First-principles data

crystal	space group	system	method	remark	result
TiSn₂S₆	-	sheet	HSE06	-	calculated width of the largest electronic gap close to EF 1.442 eV; calculated ε(lowest unoccupied) − ε(highest occupied) 1.442 eV
Ti₂AgAl₃	R3̄m	Sn replacing Al (SnAl), 1 in 12	LDA	doubtful: it includes the strain energy of another functional's geometry	substitutional energy 0.69 eV
Sr₂Al₃Sn	R3̄m	Ca replacing Sr (CaSr), 1 in 8	N12-SX	-	DOS near EF (about ±0.4 eV) 0.337 states/eV per atom
(100)-oriented Ba₂PdPH surface	P2₁/m	13.0 Å film	LDA	-	calculated electronic band gap 0.26 eV
FeZn₂	Cmcm	-	PBEsol+DMFT	-	maximum dynamically screened moment of a d shell in the paramagnetic state 1.843 Bohr magnetons; maximum equal-time d-shell moment 2.317 Bohr magnetons; quasiparticle mass enhancement 4.439
In₂Ga₃P₄As	Cm	neutral Ga vacancy defect (VGa) (site 2 of 3), 30-atom cell, from the pure elements	PBEsol	doubtful	formation energy 4.07 eV
(010)-oriented WRu₆Al₅ surface	Cmmm	19.0 Å film	MGGAC	-	DOS near EF (about ±0.2 eV) 0.478 states/eV per atom
FeBi₂SnO₆	P2₁/c	-	HSE12s	-	magnetization M 0.40 μ_B/atom
RbNa2Au3Sb2	R-3m	-	r2SCAN	-	enthalpy of formation -0.50 eV/atom
α-TeVO₄	-	In replacing vanadium (In_V), 1 in 8	r2SCAN	-	substitutional energy 3.06 eV
K₂SrCdBi₂	P4̄m2	-	r2SCAN	-	D_calc 4.979 g/cm^3; average nearest-neighbor distance ⟨dNN⟩ 3.374 angstrom; average nearest-neighbor distance around Sr (CN = 4) 3.227 angstrom; average nearest-neighbor distance around Cd (CN = 4) 3.227 angstrom
TaIrCoAl	P4mm	Nb substituting for Ta, 1 in 8	r2SCAN	-	length of lattice vector a 2.852 angstrom; lattice constant c 6.709 angstrom; ⟨dNN⟩ (dopant site, 12-fold coordination) 2.767 angstrom; relative variation of the volume per atom 0.024 %